r²SCAN run on Co at the Σ3 (111)[1-10] symmetric tilt grain boundary in fcc Rh, substituting for Rh on the boundary plane, one solute atom per 0.75 nm² (remark: this method missed its lab check) finished: segregation energy relative to a substitutional site in bulk Rh (negative = favorable segregation) = -0.06 eV